Calculated properties

With HSE06 hybrid DFT, we obtain for the complex formed by substitutional Ti on the Hf site and N at an interstitial site (Ti_Hf–N_i) in monoclinic HfO2 (total magnetic moment 0 μB for q = -1 and 1 μB for q = -2, metastable configuration at q = -2) (remark: one charge is never the lowest (negative U)) a (1−/2−) level relative to the valence band maximum of 4.21 eV and a (1−/2−) level's depth below the conduction band minimum of 1.51 eV. With G₀W₀@r²SCAN + r²SCAN relaxation energies, we obtain for Li on Hf's site in HfZrO4 (P21) (an ordered alloy) (remark: a charge may not be stable; the host's gap may be too narrow; the carriers probably lie mostly on the host's atoms; not converged with the cell's size; not checked against measurements) a (1+/0) level relative to the valence band maximum of 1.20 eV. With DD-r²SCAN, we obtain for the complex formed by substitutional Cd on the Ga site and substitutional Zn on the Ga site (Cd_Ga–Zn_Ga) in wurtzite GaN (P63mc) (ground-state configuration in each charge state) (remark: the pair may not be bound; its two charges lie on unlike sites or axes; not checked against measurements) a (1−/2−) level relative to the valence band maximum of 1.56 eV, a pressure coefficient of the (-1/-2) charge transition level with respect to the valence band edge of 6 meV/GPa and a pressure coefficient of the energy separation from the (-1/-2) level up to the CBM of 32 meV/GPa. With HSE06 hybrid DFT, we obtain for the divacancy (V_Ge–V_Ge) in Ge-I (μ_tot(q = -2) = 2 μB, μ_tot(q = -3) = 1 μB) (remark: the spin is unsure; a lower electronic state was found; less sure for a partly filled level) a (2−/3−) level relative to the valence band maximum of 0.51 eV and a (2−/3−) level's depth below the conduction band minimum of 0.28 eV. Calculations on substitutional Zn on the Y site (Zn_Y) in bixbyite Y2O3 (at the Y site with 6 O neighbors (average distance 2.28 Å), spin moment 3 μB in the +2 charge state and 2 μB in the +1 charge state, with the +2 charge state in a metastable structure) with HSE06 hybrid DFT (remark: the same atoms are lower as another defect; the host itself traps this carrier about as well) yield a (2+/1+) level relative to the valence band maximum of 0.02 eV and a (2+/1+) level's depth below the conduction band minimum of 5.64 eV. Calculations on isolated In adatom on an unsupported GaSe monolayer with r²SCAN+rVV10 with spin–orbit coupling (remark: such values missed their lab check) yield a (1+/0) level relative to the valence band maximum of 1.92 eV, a (1+/0) level's depth below the conduction band minimum of 0.65 eV, an ε(+1/0) − E_vac of -4.14 eV, a (0/1−) level relative to the valence band maximum of 2.07 eV, a (0/1−) level's depth below the conduction band minimum of 0.50 eV and an ε(0/-1) − E_vac of -3.99 eV. Calculations on O on As's site next to Si on Al's site in zinc-blende AlAs (F-43m) (in its lowest form at each charge) with DD-r²SCAN (remark: not checked against measurements) yield a (1+/0) level relative to the valence band maximum of 0.82 eV, a pressure coefficient of the (+1/0) charge transition level with respect to the valence band edge of -17 meV/GPa and a pressure coefficient of the energy separation from the (+1/0) level up to the CBM of -2 meV/GPa. Calculations on interstitial W in B-Nb2O5 (C2/c) with HSE06 hybrid DFT (remark: a lower state may be missing; spin-orbit coupling matters here, and is left out; less sure for a partly filled d or f shell; a charge may not be stable; the host's gap is unsure; the guest may have taken a host atom's site; this method missed its lab check) yield a (5+/4+) level relative to the valence band maximum of 2.83 eV and a (5+/4+) level's depth below the conduction band minimum of 1.25 eV. With DD-RSH-CAM, we obtain for Mg at an interstitial site (Mg_i) in luzonite AlGa3As4 (P-43m) (chemically ordered alloy) (remark: a lower state may be missing; the guest may have taken a host atom's site; this method missed its lab check) a (2+/0) level relative to the valence band maximum of 1.23 eV and a (2+/0) level's depth below the conduction band minimum of 0.66 eV. With HSE06 hybrid DFT, we obtain for the complex formed by substitutional N on the O site and Li at an interstitial site (N_O–Li_i) in alpha-quartz SiO2 (P3221) (μ_tot(q = +1) = 1 μB, μ_tot(q = 0) = 0 μB) a (1+/0) level relative to the valence band maximum of 2.33 eV and a (1+/0) level's depth below the conduction band minimum of 5.49 eV. Calculations on the complex formed by substitutional Ti on the Si site and H at an interstitial site (Ti_Si–H_i) in 4H-SiC (P63mc) (k configuration on the Si sublattice, M(q = +1) = 0 μ_B, M(q = 0) = 1 μ_B) with DD-r²SCAN (remark: one charge is never the lowest (negative U)) yield a (1+/0) level relative to the valence band maximum of 2.24 eV and a (1+/0) level's depth below the conduction band minimum of 1.27 eV. Calculations on a single Co interstitial in amorphous SiOₓ, x = 1.5 (mean over the most stable site of each cell) with r2SCAN meta-GGA (remark: not checked against measurements; the glass is a bond-switching model; inside a band) yield a (2+/1+) level relative to the valence band maximum of -0.70 eV. With r2SCAN meta-GGA, we obtain for the complex formed by substitutional S on the N site and an Al vacancy (S_N–V_Al) in 2H-AlN (total magnetic moment 2 μB for q = 0 and 1 μB for q = -1, metastable configuration at q = -1) (remark: this method missed its lab check) a (0/1−) level relative to the valence band maximum of 1.53 eV and a (0/1−) level's depth below the conduction band minimum of 3.37 eV. With HSE06 hybrid DFT, we obtain for the complex formed by substitutional Hf on the Al site and H at an interstitial site (Hf_Al–H_i) in alpha-Al2O3 (R-3c) (total magnetic moment 0 μB for q = +2 and 1 μB for q = +1, metastable configuration at q = +2) (remark: one charge is never the lowest (negative U); the pair isn't bound at some charges) a (2+/1+) level relative to the valence band maximum of 5.05 eV and a (2+/1+) level's depth below the conduction band minimum of 3.07 eV. Calculations on the complex formed by substitutional Ge on the Si site and substitutional Ge on the Si site (Ge_Si–Ge_Si) in beta-Si3N4 (total magnetic moment 1 μB for q = -1 and 0 μB for q = -2, metastable configuration at q = -1) with r2SCAN meta-GGA (remark: it has rearranged away from the named sites; one charge is never the lowest (negative U); this method missed its lab check) yield a (1−/2−) level relative to the valence band maximum of 2.54 eV and a (1−/2−) level's depth below the conduction band minimum of 2.45 eV. Calculations on H at an interstitial site (H_i) in c-BN (total magnetic moment 1 μB for q = 0 and 0 μB for q = -1, metastable configuration at q = 0) with HISS (remark: this method missed its lab check) yield a (0/1−) level relative to the valence band maximum of 4.24 eV and a (0/1−) level's depth below the conduction band minimum of 2.41 eV. Calculations on substitutional Pd on the Mg site (Pd_Mg) in ZnMgSe2 (P-4m2) (chemically ordered alloy) with G₀W₀@r²SCAN + r²SCAN+rVV10 relaxation energies (remark: less sure for a partly filled d or f shell; a charge may not be stable; the host's gap may be too narrow; not converged with the cell's size; not checked against measurements) yield a (1−/2−) level relative to the valence band maximum of 3.41 eV. Calculations on substitutional Au on the As site (Au_As) in alpha-As2Se3 (4e site, 3-fold Se coordination, ⟨d⟩ = 2.43 Å) with G₀W₀@r²SCAN + r²SCAN+rVV10 relaxation energies (remark: spin-orbit coupling matters here, and is left out; less sure for a partly filled d or f shell; a charge may not be stable; a lower state may be missing; not converged with the cell's size; not checked against measurements) yield a (2+/1+) level relative to the valence band maximum of 0.38 eV. With DD-RSH-CAM + a hydrogenic model with r²SCAN's band mass, we obtain for interstitial Li in 3R-MoS2 (R3m) (remark: a lower state may be missing; this method missed its lab check) a (1+/0) level relative to the valence band maximum of 1.25 eV and a (1+/0) level's depth below the conduction band minimum of 0.08 eV. Calculations on the complex formed by substitutional Mo on the In site and an In vacancy (Mo_In–V_In) in bixbyite In2O3 (6-fold O-coordinated In site (mean distance 2.18 Å) and 6-fold O-coordinated In site (mean distance 2.19 Å), total magnetic moment 1 μB for q = +1 and 0 μB for q = 0) with HISS (remark: one charge is never the lowest (negative U); this method missed its lab check) yield a (1+/0) level relative to the valence band maximum of 1.57 eV and a (1+/0) level's depth below the conduction band minimum of 1.98 eV. Calculations on interstitial O in a-InGaZnO4 cooled at a rate of 270 K ps⁻¹ (at a site where it rests at charge 0 as a peroxide ion, with O bonded to Ga at 1.84 Å, Zn at 2.01 Å, and O bonded to In at 2.13 Å) with HSE06 hybrid DFT (remark: a learned potential made the glass; not checked against measurements, and a related check on crystals missed; one site in one model) yield a (0/2−) level relative to the valence band maximum of 1.20 eV. With G₀W₀@r²SCAN + r²SCAN relaxation energies, we obtain for Ar at an interstitial site (Ar_i) in Al7ScN8 (Cm) (chemically ordered alloy) (remark: the carriers may be the host's own; a lower state may be missing; the guest may have taken a host atom's site; a charge may not be stable; the host's gap may be too narrow; not converged with the cell's size; not checked against measurements) a (2+/1+) level relative to the valence band maximum of 2.10 eV. Calculations on the complex formed by a substitutional Au atom and F at an interstitial site (Au_Si–F_i) in diamond cubic Si (ground-state configuration in each charge state) with r2SCAN meta-GGA (remark: the spin is unsure) yield a (1+/0) level relative to the valence band maximum of 0.20 eV, a pressure coefficient of the (+1/0) charge transition level with respect to the valence band edge of 6 meV/GPa and a pressure coefficient of the energy separation from the (+1/0) level up to the CBM of -23 meV/GPa. With r2SCAN meta-GGA, we obtain for Pd on Zr's site in monoclinic ZrO2 (P21/c) (net spin 1 μB at charge -1 and 0 μB at charge -2, in a metastable form at charge -2) (remark: a lower electronic state was found; this method missed its lab check) a (1−/2−) level relative to the valence band maximum of 2.69 eV and a (1−/2−) level's depth below the conduction band minimum of 1.46 eV.